DFT results

Li(110) on top of WSi$_2$(001) (molybdenum disilicide structure) | r2SCAN+rVV10 (remark: this method failed its lab check) | interfacial work of separation 2.33 J m⁻² | work of adhesion (capped at twice the metal surface energy) 1.10 J m⁻² | wetting angle 0 degrees
ZnSnSb$_2$(110) (I$\bar{4}$2d) with an AgInTe$_2$(110) (I$\bar{4}$2d) overlayer | r2SCAN+rVV10 | interfacial work of separation 1.01 J m⁻² | d$_{min}$ across the interface 2.68 Å | interface dipole potential step 0.08 eV
NdSF(001) (P4/nmm) with a Cr$_2$AlC(0001) (P6$_3$/mmc) overlayer | r2SCAN+rVV10 (remark: this method failed a lab check: work of separation) | interfacial work of separation 2.34 J m⁻²
P4/mbm V3B2(100) on Fm-3m KBr(100) | r2SCAN+rVV10 (remark: this method failed a lab check: work of separation) | interfacial work of separation 0.87 J m⁻²
SnSe(010) (Cmcm) with a TaNi$_3$(001) (Pmmn) overlayer | r2SCAN+rVV10 (remark: this method failed a lab check: work of separation) | interfacial work of separation 1.77 J m⁻²
AlAs(110) (F$\bar{4}$3m) with a Ga$_2$AsP(100) (P$\bar{4}$m2) [zincblende (110)] overlayer | r2SCAN+rVV10 | interfacial work of separation 2.00 J m⁻² | d$_{min}$ across the interface 2.38 Å | interface dipole potential step 0.12 eV
Sr$_3$V$_2$O$_8$(0001) (R$\bar{3}$m) with a Ta$_2$O$_5$(100) (C2/c) overlayer | r2SCAN+rVV10 | interfacial work of separation 1.03 J m⁻² | minimum atom–atom distance between film and substrate 2.07 Å | interface dipole barrier 3.19 eV
Ge(111) (Fd$\bar{3}$m) with a TlSe(100) (I4/mcm) overlayer | r2SCAN+rVV10 | interfacial work of separation 1.15 J m⁻² | minimum atom–atom distance between film and substrate 2.36 Å | interface dipole barrier 0.26 eV
Si$_2$CN$_4$(100) (Aea2) with a MnF$_2$(110) (P4$_2$/mnm) overlayer | r2SCAN+rVV10 | interfacial work of separation 1.23 J m⁻² | minimum atom–atom distance between film and substrate 1.65 Å | interface dipole barrier -0.17 eV
TbMg(110) (Pm$\bar{3}$m) with a TmMg(110) (Pm$\bar{3}$m) overlayer | r2SCAN+rVV10 | interfacial work of separation 2.29 J m⁻² | minimum atom–atom distance between film and substrate 3.25 Å | ΔΦ (TmMg relative to TbMg) 0.11 eV
GeTe(100) (Fm$\bar{3}$m) with a BaMg$_2$P$_2$(10$\bar{1}$1) (P$\bar{3}$m1) overlayer | r2SCAN+rVV10 | interfacial work of separation 0.74 J m⁻² | minimum atom–atom distance between film and substrate 2.55 Å | interface dipole barrier -1.51 eV
Cu$_3$TaSe$_4$(110) (P$\bar{4}$3m) with a FeCo(110) (Pm$\bar{3}$m) overlayer | r2SCAN+rVV10 (remark: this method failed a lab check: work of separation) | interfacial work of separation 1.69 J m⁻²